r²SCAN run on cubic MnRhCoSi [F-43m], (110) surface plane, 4.1 Å thick finished: work function = 4.52 eV
PBEsol run on HCoO2 [R-3m], (10-10) surface, 4.1 Å film finished: work function = 6.11 eV